{"compound": "CH adsorbed on C-precovered Rh(111) with 4.0 C atoms per nm²", "system": "slab cell with a surface area of 1.01 nm²", "method": "rev-vdW-DF2", "shortest bond from adsorbate C to surface Rh [Å]": 1.94, "C-H bond length within the adsorbate [Å]": 1.10}